Computed values

We ran PW91 on the (0001) surface of β-Si3N4 (space group P63/m) (5.9 Å film) and found that its EA is 3.94 eV. In the lab, Si3N4 (amorphous) shows an electron affinity of 2.1 eV.